formula; space group; system; theory; Sn Mössbauer isomer shift with respect to CaSnO₃ or SnO₂ [mm/s]; Mössbauer quadrupole splitting of tin [mm/s]; electric field gradient (EFG) Vzz at tin nuclei [×10²¹ V/m²]; EFG asymmetry parameter η at the Sn site
BaCaMg₂Sn₂; No. 164; tin-119 Mössbauer spectra; r2SCAN meta-GGA; 1.80; -0.07; 0.86; 0.00